Crystal	Symmetry	Case	Functional	Remark	Result
(CH3)3CNH2(ads) → CH3C(CH2)(CH3)NH2(ads) + H(ads) on acetylacetonate-covered Mo(110) (2.3 ligands/nm²)	-	1.75 nm² cell, acac: acetylacetonate	RPBE//rev-vdW-DF2	the layer has a lower arrangement that the search missed; any barrier to entering the layer is left out	transition-state energy relative to the gas-phase reactant 1.76 eV
Fe at the coincidence boundary between Cu (111) and Ru (0001)	-	0.72 nm² of interface per solute atom, supercell with 13:12 surface cells, rotation angle 16.1°, in-plane strains in Ru of -2.7% and -2.7%	r2SCAN	this method missed its lab check; an idealized interface, with no sites tried inside the Ru; the conductor would break within itself first	solute-induced change in the work of separation per solute atom in the Rice-Wang model, solute on the Ru side after fracture (negative = embrittling) 0.48 eV; change in work of separation per unit area (solute on the Ru fracture surface) 0.11 J/m²
wet-etch reaction in which aqueous F⁻ breaks the Si-Si bond of silicon modeled as a SiF3-SiH2OH cluster	-	microsolvated by 3 extra waters, 1 mol/L etchant, associative route, not the most favorable path found	PBE0-D3(BJ)/SMD//B3LYP-D4	this method missed its lab check	free energy of activation ΔG_act (25 °C, max. rise from reactants or any prior minimum) 95.7 kJ mol⁻¹
clean NiSi(010) (Pnma setting, b the shortest axis)	-	Cl atom (bonded to Ga) of intact adsorbed GaCl3, adsorption density 0.89 nm⁻²	r2SCAN on r2SCAN+rVV10 geometries	the thin slab distorts; the surface is metastable, as it has a lower form; partly dissociated, with a bond stretched by over 18%; at best metastable, as a reacted form is lower	Bader atomic charge q(Cl) in the electronic ground state -0.57 e
AlN	-	Si_{Al}–V_{N} center, charge -1, spin 1/2, about Cs symmetry, nucleus: Al with 4 N at 1.86 to 1.90 Å, 5.24 Å from the atom with the most spin, mean of 2 alike	HSE06	the isotropic part lacks core polarization	aluminum-27 A-tensor principal value closest to zero 26.5 MHz; aluminum-27 A-tensor principal value ranked second by magnitude 26.7 MHz; largest-magnitude principal value of the ²⁷Al hyperfine tensor 31.8 MHz
gas-phase reaction MoH2Cp2 + Si(CH3)(OSiH3)3 → MoH2(CH3)Cp + Si(OSiH3)3(cyclo[CHCHCHCHCH])	-	second reactant: a molecular model of a methyl; surface modeled: a low-k organosilicate	r2SCAN-D4//ωB97X-D3(BJ)	not checked against measurements	singlet TS enthalpy at 298 K with respect to the isolated reactants (step 2 of 2) 283.8 kJ mol⁻¹
ordered Sc0.125Al0.875N	Cm, No. 8	point defect Li_{Sc}, ordered alloy	r2SCAN	the spin is unsure	unpaired-spin count for q = +3 1; unpaired-spin count for q = 0 2; unpaired-spin count for q = -1 1; unpaired-spin count for q = -2 0.0; local magnetic moment on the Li atom in charge state +3, within its PAW sphere 0.01 μ_B; local magnetic moment on the Li atom in charge state 0, within its PAW sphere 0.03 μ_B
Al(CH3)2ClI adsorbed on Al/Cu-terminated η2-CuAl(001) (axes b < c < a)	-	-	rev-vdW-DF2	-	nearest surface Al distance from adsorbate Cl 2.38 angstrom; nearest surface Al distance from adsorbate I 2.79 angstrom; longest aluminum-carbon bond length in the adsorbate 1.96 angstrom; length of the Al–Cl bond in the adsorbed state 2.32 angstrom; length of the Al–I bond in the adsorbed state 2.73 angstrom
reaction Si(CH3)3(OCH(CH2N(CH3)2)(CH3))* → Si(CH3)2(OCH(CH2N(CH3)2)(CH3))* + CH3* on Ni(111)	-	-	RPBE//rev-vdW-DF2	not checked against measurements	ΔE_r (each adsorbed species calculated separately) 0.31 eV
a-HfO2/1L-MoS2 heterostructure	-	Hf atom (bonded to 5 O at 1.90 to 2.12 Å; 2.2 Å from the defect's centre; 5.2 Å into the amorphous HfO2 from the interface) at an O vacancy (charge +2; 3.1 Å into the amorphous HfO2 from the interface) in a stack	PBEsol ΔSCF on HSE06+D3(BJ) geometries	atoms' shifts narrowly missed their lab check; one small model of the interface; the frozen core made Hf's shifts 21% too large in test molecules	Hf 4f BE shift (reference: mean peak position inside the amorphous HfO2, defect absent) 0.61 eV; Hf 4f initial-state shift with respect to the average binding energy in the interior of the amorphous HfO2 without the defect 0.61 eV; final-state contribution to the Hf 4f core-level shift relative to the mean line inside defect-free amorphous HfO2 0.00 eV
unmodified ZrN (100) surface	-	ordered monolayer of the phosphonic acid C8H19O3P (R-PO(OH)2 → RPO3H* + ½ H2, R = octyl)	BEEF-vdW on rev-vdW-DF2 geometries	this kind of calculation missed its lab check	optimal packing density among 3.18, 3.82 and 4.77 (lowest energy per molecule) 3.18 molecules/nm²
ZnO	-	point defect Al_{i}, BTE-RTA, T = 300 K, q = +3, n_def = 1e20 cm⁻³, carrier-phonon scattering not included	r2SCAN + T-matrix and Boltzmann transport	this method missed its lab check on dopants that give free carriers; the defect's scattering is probably a little low; rough, as an atom is too loosely held to be harmonic; its structure depends on the supercell's size	frequency at which the cumulative κ_L reaches 50% of its total 2.0 THz; phonon mean-free-path threshold below which 50% of heat conduction occurs 34 nm
Al-substituting Mg at the [001] symmetric tilt Σ5 (310) grain boundary in CsCl-type RhAl	-	solute coverage of one atom per 0.84 nm²	r2SCAN	not checked against measurements	lowest segregation energy, referenced to a substitutional site in bulk RhAl (negative values favour segregation) -0.07 eV
MgO	-	Li_{Mg}–Li_{Mg} center, energetically preferred configuration in each charge state	HSE06	the pair may not be bound; not checked against measurements	trace of the relaxation volume tensor for q = -2, E_F at the VBM 2.4 Å^3; ΔV_rel (q = -2, E_F = E_C) -18.3 Å^3; lowest (most negative or least positive) strain derivative of the formation energy among defect orientations, (001) biaxial tension, charge state -2, Fermi level at the valence band maximum -37 meV/%; (dE_f/dε_∥)_max over orientations, (001) biaxial strain, tension positive, q = -2, E_F = E_VBM -32 meV/%; rate of change of the formation energy with uniaxial-stress tensile strain along [110], q = -2, Fermi energy at the valence band edge, lowest value over orientations -18 meV/%; upper limit over orientations of the formation energy vs. tensile strain slope, uniaxial stress along [110], charge -2, Fermi energy at the valence band edge -15 meV/%
near-interface Si vacancy, Hf0.5Zr0.5O2/SiO2 on (001) Si	-	Si region, 1.7 Å from its upper (001) boundary with SiO2 (interface no. 1), 4 Si in the site's first coordination shell	HSE06	one site in one model; one charge is only metastable; a nearby site is lower; a lower state of another sort isn't counted; includes a wider rearrangement of the stack; not converged with the cell's size; this method missed its lab check	defect level (-1/-2) above E_V of silicon 1.14 eV; trap level depth E_c − E_t for the -1/-2 transition, relative to E_c of silicon -0.02 eV; ε(-1/-2) − E_VBM, a-SiO2 5.11 eV; CTL (-1/-2) depth below the a-SiO2 CBM 2.36 eV; ε(-1/-2) − E_VBM, a-Hf0.5Zr0.5O2 4.25 eV; CTL (-1/-2) depth below the a-Hf0.5Zr0.5O2 CBM 1.06 eV
glassy Nb2O5	-	one N2 molecule, at one cell's bottleneck, in a ring of 5 Nb and 5 O atoms, centred 1.98 Å from the nearest atom of the undisturbed glass, closest contact N to O 2.29 Å	PBE0-D3(BJ) on r2SCAN+rVV10 geometries	not checked against measurements; a learned potential made the glass; bonds of the glass change	permeation barrier (highest point on the lowest-barrier path through the glass, relative to the free gas) 2.90 eV; diffusion barrier (highest point on the lowest-barrier path through the glass, relative to the lowest-energy site) 2.78 eV
reaction Ir(cod)(Cp)* → Ir(cyclo[CCH2CH2CHCHCH2CH2CH])(Cp)* + H* on Ir(211) precovered with 7.7 NH per nm²	-	1.82 nm² cell, cod: 1,5-cyclooctadiene	optB88-vdW//rev-vdW-DF2	the same calculation in rev-vdW-DF2 missed its lab check on clean surfaces' barriers; an adsorbate's ring lies on the surface, and has nearly left its metal	E_TS − E_IS, with the adsorbed reactant as initial state 0.88 eV
amorphous 1:2:1 indium-gallium-zinc oxide	-	Ga atom (bonded to 5 O at 1.89 to 2.11 Å), melt-quench model no. 8, without defects	r2SCAN	such values missed their lab check; a learned potential made the glass	⁷¹Ga quadrupole coupling C_Q (eQV_zz/h) -19.0 MHz; EFG tensor asymmetry 0.71
Ni3Si	Pm-3m, No. 221	dissolved Al, chemical potentials bounded by the elemental phases or spontaneous vacancy formation, competing compounds not considered	optB86b-vdW on r2SCAN geometries	the same calculation in r2SCAN missed its lab check; this route is in doubt	Ni-rich equilibrium activation enthalpy of diffusion via V_Ni, with its most stable site as the zero of energy 3.75 eV; activation energy for Ni-vacancy-mediated diffusion at equilibrium under Si-rich conditions, referenced to the most stable site 1.81 eV
gas-phase reaction Ru(C2H5)Cp(CO)2 + Si(OH)(OSiH3)3 → Ru(OSi(OSiH3)3)Cp(CO)2 + C2H6	-	second reactant: a molecular model of a lone silanol; surface modeled: silica	transition-state theory with Eckart tunneling on PW6B95-D3(BJ)//ωB97X-D3(BJ)	not checked against measurements; a lower saddle may exist	common logarithm of the high-pressure limiting rate coefficient in cm³ molecule⁻¹ s⁻¹ at 100 °C -34.0; common logarithm of the high-pressure limiting rate coefficient in cm³ molecule⁻¹ s⁻¹ at 200 °C -30.5; common logarithm of the high-pressure limiting rate coefficient in cm³ molecule⁻¹ s⁻¹ at 300 °C -28.2; common logarithm of the high-pressure limiting rate coefficient in cm³ molecule⁻¹ s⁻¹ at 400 °C -26.6
unmodified NiAl (110) surface	-	ordered monolayer of the phosphonic acid C4H11O3P (R-PO(OH)2 → RPO3H* + ½ H2, R = butyl), 1-molecule cell, 4.33 molecules/nm²	rev-vdW-DF2	not checked against measurements	monolayer formation energy per molecule from the uncoated substrate and the vapor (negative values favorable) -2.60 eV; ΔE_rxn per unit area (vs uncoated surface + gas, negative if exothermic) -11.3 eV/nm²; bare-substrate work function 4.97 eV
hexagonal MoTe2	-	point defect F_{Te}, μ_i = μ_i(pure element) for every species	HSE06	not checked against measurements	E_form (E_F at midgap) -0.83 eV; stable charge state q at midgap E_F 0.00 e; charge-state +1 formation energy (E_F at the VB maximum) -1.34 eV; charge-state 0 formation energy (E_F at the VB maximum) -0.83 eV
amorphous 4:1:1 indium-gallium-zinc oxide	-	O atom (bonded to 2 In, 1 Ga and 1 Zn; 2.83 Å from the defect) at interstitial H (charge -1; as H on metal; nearest metals Zn at 1.7 Å, In at 1.8 Å, Ga at 2.8 Å, In at 3.3 Å and In at 3.4 Å)	r2SCAN	such values missed their lab check; a learned potential made the glass; usually not the lowest form at this charge	¹⁷O NMR quadrupolar coupling parameter C_Q -2.47 MHz; EFG tensor asymmetry 0.62
hafnon (HfSiO4)	-	point defect Ni_{Hf}, charge -2, spin 1, about C2v symmetry, nucleus: O with 1 Si at 1.61 Å, 1 Hf at 2.16 Å and 1 Ni at 2.20 Å, 2.2 Å from the atom with the most spin, mean of 2 alike	r2SCAN on HSE06 geometries	in a test radical the isotropic part was over 25% off the all-electron value	¹⁷O isotropic hyperfine coupling constant -15.6 MHz; ¹⁷O anisotropic hfi parameter (A∥ − a)/2 -2.47 MHz